DFT results

sphalerite-type AlN with Mg and Sn occupying 16.7% and 16.7% of the cation sublattice, respectively, fully relaxed Al₃₂Mg₈Sn₈N₄₈ supercell, one special quasi-random structure by HSE06 on r2SCAN+rVV10 geometries (remark: not checked against measurements) => energy difference from the wurtzite phase, E − E_wurtzite 20.5 meV per formula unit
rock-salt AlN co-doped with 25 at.% Be and 25 at.% Ge (cation basis), fully relaxed Al₂₄Be₁₂Ge₁₂N₄₈ supercell, one special quasi-random structure by GGA-PBEsol (remark: the same calculation in r2SCAN+rVV10 missed its lab check) => energy difference from the wurtzite phase, E − E_wurtzite 503.4 meV per formula unit
sphalerite-type AlN with Mg and Zr occupying 25% and 25% of the cation sublattice, respectively, fully relaxed Al₂₄Mg₁₂Zr₁₂N₄₈ supercell, one special quasi-random structure by HSE06 on r2SCAN+rVV10 geometries (remark: not checked against measurements) => energy difference from the wurtzite phase, E − E_wurtzite 181.0 meV per formula unit
zinc blende BeO with Zn on 50% of the cation sites, stress-free, one quasi-random Be24Zn24O48 cell by DFT-LDA (remark: not checked against measurements) => energy difference from the wurtzite phase, E − E_wurtzite 3.3 meV per formula unit
rock-salt Al₀.₇₅Sc₀.₂₅N co-doped with 2.08 at.% Mg and 2.08 at.% Zr (cation basis), fully relaxed Al₃₄Sc₁₂ZrMgN₄₈ supercell, one special quasi-random structure by HSE06 on r2SCAN+rVV10 geometries (remark: the same calculation in r2SCAN+rVV10 missed its lab check) => energy difference from the wurtzite phase, E − E_wurtzite 152.8 meV per formula unit
rock-salt AlN co-doped with 16.7 at.% Ga and 16.7 at.% Lu (cation basis), fully relaxed Al₃₂Ga₈Lu₈N₄₈ supercell, one special quasi-random structure by r2SCAN+rVV10 (remark: this method missed its lab check) => energy difference from the wurtzite phase, E − E_wurtzite 362.3 meV per formula unit
layered hexagonal Zn₀.₆₇Mg₀.₃₃O, held flat, with In substituted on 8.33% of cation sites and 4.17% of cation sites left vacant for charge compensation, fully relaxed Zn₂₆Mg₁₆In₄O₄₈ supercell, one special quasi-random structure by HSE06 on r2SCAN+rVV10 geometries (remark: not checked against measurements) => energy difference from the wurtzite phase, E − E_wurtzite 8.5 meV per formula unit
ZB Zn₀.₆₇Mg₀.₃₃O containing yttrium dopants on 12.5% of cation sites and compensating cation vacancies at a site fraction of 6.25%, fully relaxed Zn₂₃Mg₁₆Y₆O₄₈ supercell, one special quasi-random structure by r²SCAN (remark: not checked against measurements) => energy difference from the wurtzite phase, E − E_wurtzite 32.4 meV per formula unit
rock-salt AlN co-doped with 8.33 at.% Be and 8.33 at.% Hf (cation basis), fully relaxed Al₄₀Be₄Hf₄N₄₈ supercell, one special quasi-random structure by r2SCAN+rVV10 (remark: this method missed its lab check) => energy difference from the wurtzite phase, E − E_wurtzite 264.1 meV per formula unit
ZB ZnO containing aluminum dopants on 4.17% of cation sites and compensating cation vacancies at a site fraction of 2.08%, fully relaxed Zn₄₅Al₂O₄₈ supercell, one special quasi-random structure by GGA-PBEsol (remark: not checked against measurements) => energy difference from the wurtzite phase, E − E_wurtzite 14.7 meV per formula unit
sphalerite-type AlN with Ca and Sn occupying 25% and 25% of the cation sublattice, respectively, fully relaxed Al₂₄Ca₁₂Sn₁₂N₄₈ supercell, one special quasi-random structure by GGA-PBEsol (remark: not checked against measurements) => energy difference from the wurtzite phase, E − E_wurtzite 68.1 meV per formula unit
rock salt AlN with In on 4.17% of the cation sites and Gd on 4.17% of the cation sites, stress-free, one quasi-random Al44In2Gd2N48 cell by HSE06 on r2SCAN+rVV10 geometries (remark: the same calculation in r2SCAN+rVV10 missed its lab check) => energy difference from the wurtzite phase, E − E_wurtzite 386.0 meV per formula unit
sphalerite-type Al₀.₆₇Sc₀.₃₃N with Mg and Si occupying 4.17% and 4.17% of the cation sublattice, respectively, fully relaxed Al₂₈Sc₁₆Si₂Mg₂N₄₈ supercell, one special quasi-random structure by GGA-PBEsol (remark: not checked against measurements) => energy difference from the wurtzite phase, E − E_wurtzite 92.2 meV per formula unit
rock salt Zn0.67Mg0.33O with Ca on 16.7% of the cation sites, stress-free, one quasi-random Zn24Mg16Ca8O48 cell by r²SCAN (remark: the same calculation in r2SCAN+rVV10 missed its lab check) => energy difference from the wurtzite phase, E − E_wurtzite 4.6 meV per formula unit
(Sr, Ti) co-doped layered hexagonal GaN with 25% Sr and 25% Ti on the cation sites, layers held flat, fully relaxed Ga₂₄Sr₁₂Ti₁₂N₄₈ supercell, one special quasi-random structure by r²SCAN (remark: not checked against measurements) => energy difference from the wurtzite phase, E − E_wurtzite 275.9 meV per formula unit
ZB ZnO containing cerium dopants on 2.08% of cation sites and compensating cation vacancies at a site fraction of 2.08%, fully relaxed Zn₄₆CeO₄₈ supercell, one special quasi-random structure by HSE06 on r2SCAN+rVV10 geometries (remark: not checked against measurements) => energy difference from the wurtzite phase, E − E_wurtzite 22.5 meV per formula unit
layered hexagonal (held flat) Zn0.67Mg0.33O with uncompensated vacancies on 4.17% of the O sites, fully relaxed Zn₃₂Mg₁₆O₄₆ supercell, one special quasi-random structure by HSE06 on r2SCAN+rVV10 geometries (remark: not checked against measurements) => energy difference from the wurtzite phase, E − E_wurtzite 75.5 meV per formula unit
sphalerite-type AlN with Li and Ti occupying 8.33% and 16.7% of the cation sublattice, respectively, fully relaxed Al₃₆Ti₈Li₄N₄₈ supercell, one special quasi-random structure by DFT-LDA (remark: not checked against measurements) => energy difference from the wurtzite phase, E − E_wurtzite 98.7 meV per formula unit
rs-ZnO with 4.17% Sn and 4.17% charge-compensating vacancies on the cation sites, fully relaxed Zn₄₄Sn₂O₄₈ supercell, one special quasi-random structure by HSE06 on r2SCAN+rVV10 geometries (remark: the same calculation in r2SCAN+rVV10 missed its lab check) => energy difference from the wurtzite phase, E − E_wurtzite 174.4 meV per formula unit
planar-constrained layered-hexagonal ZnO:S (S on 4.17% of anion sites), Zn₄₈O₄₆S₂ periodic cell, no epitaxial constraint, relaxed lattice by r2SCAN+rVV10 (remark: not checked against measurements) => energy difference from the wurtzite phase, E − E_wurtzite 131.0 meV per formula unit
rock salt Al0.75Sc0.25N with Mg on 8.33% of the cation sites and Ti on 8.33% of the cation sites, stress-free, one quasi-random Al28Sc12Ti4Mg4N48 cell by HSE06 on r2SCAN+rVV10 geometries (remark: the same calculation in r2SCAN+rVV10 missed its lab check) => energy difference from the wurtzite phase, E − E_wurtzite 66.8 meV per formula unit
(Ca, Ge) co-doped layered hexagonal AlN with 4.17% Ca and 4.17% Ge on the cation sites, layers held flat, fully relaxed Al₄₄Ca₂Ge₂N₄₈ supercell, one special quasi-random structure by GGA-PBEsol (remark: not checked against measurements) => energy difference from the wurtzite phase, E − E_wurtzite 204.1 meV per formula unit
rock-salt AlN co-doped with 8.33 at.% Be and 8.33 at.% Sn (cation basis), fully relaxed Al₄₀Be₄Sn₄N₄₈ supercell, one special quasi-random structure by DFT-LDA (remark: the same calculation in r2SCAN+rVV10 missed its lab check) => energy difference from the wurtzite phase, E − E_wurtzite 276.5 meV per formula unit
rock salt GaN with Mg on 12.5% of the cation sites and Sn on 12.5% of the cation sites, stress-free, one quasi-random Ga36Mg6Sn6N48 cell by DFT-LDA (remark: the same calculation in r2SCAN+rVV10 missed its lab check) => energy difference from the wurtzite phase, E − E_wurtzite 609.7 meV per formula unit
rs-ZnO with 4.17% La and 2.08% charge-compensating vacancies on the cation sites, fully relaxed Zn₄₅La₂O₄₈ supercell, one special quasi-random structure by DFT-LDA (remark: the same calculation in r2SCAN+rVV10 missed its lab check) => energy difference from the wurtzite phase, E − E_wurtzite 198.5 meV per formula unit
zb-AlN with 6.25% of the cations replaced by Mg and 2.08% of the N sites left vacant for charge compensation, fully relaxed Al₄₅Mg₃N₄₇ supercell, one special quasi-random structure by DFT-LDA (remark: not checked against measurements) => energy difference from the wurtzite phase, E − E_wurtzite 42.1 meV per formula unit
layered hexagonal (held flat) AlN with Be on 16.7% of the cation sites and Si on 16.7% of the cation sites, stress-free, one quasi-random Al32Be8Si8N48 cell by DFT-LDA (remark: not checked against measurements) => energy difference from the wurtzite phase, E − E_wurtzite 268.3 meV per formula unit
rock-salt AlN co-doped with 16.7 at.% Li and 16.7 at.% P (cation basis), fully relaxed Al₃₂Li₈P₈N₄₈ supercell, one special quasi-random structure by GGA-PBEsol (remark: the same calculation in r2SCAN+rVV10 missed its lab check) => energy difference from the wurtzite phase, E − E_wurtzite 105.2 meV per formula unit
layered hexagonal (held flat) Al0.67Sc0.33N with P on 2.08% of the anion sites, stress-free, one quasi-random Al32Sc16PN47 cell by DFT-LDA (remark: not checked against measurements) => energy difference from the wurtzite phase, E − E_wurtzite 72.4 meV per formula unit
(Mg, Ge) co-doped layered hexagonal GaN with 12.5% Mg and 12.5% Ge on the cation sites, layers held flat, fully relaxed Ga₃₆Mg₆Ge₆N₄₈ supercell, one special quasi-random structure by r2SCAN+rVV10 (remark: not checked against measurements) => energy difference from the wurtzite phase, E − E_wurtzite 414.4 meV per formula unit
Ca-substituted ZnO in the layered hexagonal phase, kept flat, with Ca at 16.7% cation-site occupancy, fully relaxed Zn₄₀Ca₈O₄₈ supercell, one special quasi-random structure by HSE06 on r2SCAN+rVV10 geometries (remark: not checked against measurements) => energy difference from the wurtzite phase, E − E_wurtzite 103.9 meV per formula unit
sphalerite-type GaN with Li and Hf occupying 8.33% and 16.7% of the cation sublattice, respectively, fully relaxed Ga₃₆Hf₈Li₄N₄₈ supercell, one special quasi-random structure by GGA-PBEsol (remark: not checked against measurements) => energy difference from the wurtzite phase, E − E_wurtzite 73.6 meV per formula unit